Simulation summary

rock-salt BaS in Fm-3m, anion: S / r2SCAN+rVV10 / energy change on hydrolysis to give H$_2$S 0.16 eV per H₂O